DFT results

HSE06 predicts that Sr2NiPtO6 (P21/c) has a calculated Eg^dir of 0.61 eV.